With r2SCAN+rVV10, we obtain for the 119Sn Mössbauer effect in AsSnTe$_3$ (R3m) a Sn Mössbauer isomer shift with respect to CaSnO$_3$ or SnO$_2$ of 2.64 mm/s, a Mössbauer quadrupole splitting of tin of -0.07 mm/s, a V$_{zz}$ at the Sn nucleus of 0.79 ×10²¹ V/m² and a η of the EFG at Sn of 0.00.

Calculations on O$_6$RhSrTe (P$\bar{3}$1c) with r²SCAN yield a V$_{zz}$ at the Te nucleus of 9.25 ×10²¹ V/m², a η of the EFG at Te of 0.17, a V$_{zz}$ at the O nucleus of -11.5 ×10²¹ V/m², a η of the EFG at O of 0.74, a magnitude of the O quadrupole coupling constant of 7.14 MHz and a highest O NQR frequency of 1.97 MHz.

With r²SCAN, we obtain for CoPS (Pmn2$_1$) a hole mass along the a-axis of 0.34 m₀, a hole mass along the b-axis of 0.37 m₀ and a hole mass parallel to the c-axis of 0.73 m₀.

Calculations on BaPdSb (I4$_1$md) with r2SCAN+rVV10 yield a shear modulus of elasticity of 24.9 GPa, an E of 65.7 GPa, a ν of 0.32, a D$_{calc}$ of 6.94 g cm⁻³, a bulk modulus −V(∂P/∂V) of 59.5 GPa and a universal anisotropy index (5G_V/G$_R$ + K$_V$/K$_R$ − 6) of 0.09.

With r2SCAN+SOC, we obtain for AgScSnTe$_3$ (P2$_1$/m) a spin-splitting energy ΔE (VB) of 0.00 meV, a valence-band spin-splitting constant of 0.00 eV Å, a conduction-electron spin splitting of 0.00 meV and a spin-splitting parameter α of the conduction band of 0.00 eV Å.

With r2SCAN+rVV10, we obtain for Bi$_2$Ga$_2$Rb (I4/mmm) a Ga 4s contribution to N(E$_F$) in states per eV per Ga atom of 0.12, a Ga 4p contribution to N(E$_F$) in states per eV per Ga atom of 0.080, a Bi 6s contribution to N(E$_F$) in states per eV per Bi atom of 0.005 and a Bi 6p contribution to N(E$_F$) in states per eV per Bi atom of 0.10.

Calculations on H$_4$LiNa$_2$Rh (Cmcm) with r²SCAN yield a magnitude of the Li quadrupole coupling constant of 0.169 MHz, a highest Li NQR frequency of 0.094 MHz, a V$_{zz}$ at the Rh nucleus of 19.6 ×10²¹ V/m² and a η of the EFG at Rh of 0.02.

With r2SCAN+rVV10, we obtain for Fr$_2$PdTe$_2$ (Immm) a conduction-band effective mass along a of 0.46 m₀, an effective mass of electrons along the crystallographic b axis of 0.63 m₀ and an electron effective mass along [001] of 2.0 m₀.

Calculations on MgPdPtCu (F-43m) with r²SCAN yield an interband part of Im ε(ω) at a photon energy of 3 eV of 11 and an interband part of Im ε(ω) at a photon energy of 5 eV of 5.9.

With r²SCAN, we obtain for AsBi$_3$O$_7$ (R3m) a computed derivative of the smallest direct gap with respect to ln V of 1.28 eV and a bulk modulus −V(∂P/∂V) of 46.2 GPa.

With r2SCAN+U, we obtain for CrF$_6$FeTl$_2$ (I4/mmm) a mean atomic volume of 15.1 A^3/atom.

Calculations on N$_2$ScV (R$\bar{3}$m) with r²SCAN yield a second-order elastic constant C$_{11}$ of 466 GPa, a second-order elastic constant C$_{12}$ of 127 GPa, a second-order elastic constant C$_{13}$ of 117 GPa, a second-order elastic constant C$_{33}$ of 497 GPa, a second-order elastic constant C$_{44}$ of 190 GPa and a second-order elastic constant C$_{14}$ of 5.5 GPa.